Ta-for-Si substitution at the (113) twin interface in TiSi2 with the C54 structure, substituting on the most open Si site, one solute atom per 0.72 nm², with a the shortest axis and c the longest by r2SCAN meta-GGA (remark: not checked against measurements) => segregation energy from substitutional solution in the TiSi2 bulk (negative when the solute is bound) -2.02 eV